Carbon incorporated on the nitrogen sublattice in HfZrN (hafnium zirconium nitride) [Pmn21, No. 31] (C doping level: 12.5%) was studied in r²SCAN, where its N(E) within ~0.4 eV of EF equals 0.424 states/eV per atom.
Within PBEsol, a (11-20)-oriented surface of NiTeSe [P3m1, No. 156] (film thickness 7.4 Å) is found to have an average nearest-neighbor distance of 2.366 Å, a separation of the film's two opposite outermost atomic planes of 5.831 Å and a separation of the closest pair of atoms of 2.294 Å.
LaLuTa2O8 (lanthanum lutetium tantalum oxide) [P2, No. 3] was studied in MACE-MPA-0 (machine-learned potential), where its highest zone-center phonon frequency of the computed cell equals 772.1 1/cm and its excess enthalpy over a mechanical mixture of P2/c LuTaO4 and P2/c LaTaO4 equals 26.92 meV per atom.
Within SevenNet-0 (machine-learned potential), the Pd-Co-Ag-In compound PdCo6AgIn4 [Pmm2, No. 25] is found to have a highest zone-center phonon frequency of the computed cell of 242.7 1/cm.
A (010)-oriented surface of Bi3SbSe2Te4 [Cm, No. 8] (film thickness 8.6 Å) was studied in PBEsol, where its calculated direct gap Eg,dir equals 0.533 eV.
A (11-20)-oriented surface of Sr2N (strontium nitride) [R-3m, No. 166] (film thickness 3.8 Å) was studied in PBEsol, where its surface energy equals 0.5 J/m^2.
Within PBE, the (11-20) surface of ferroelectric LiNbO3 [R3c] (10.4 Å film) is found to have a surface energy of 0.9 J/m^2.
Within PBE, CdMnTe2 [P-3m1] is found to have a volume per atom of 27 Å^3/atom.